CeCu2SiGe (I4mm), biaxially strained by +1.6% in the (100) plane | PBEsol | average volume per atom: 16.6 Å³ per atom
Ta6Cr3Co3C2 (Imm2) | PBE | average volume per atom: 13.2 Å³ per atom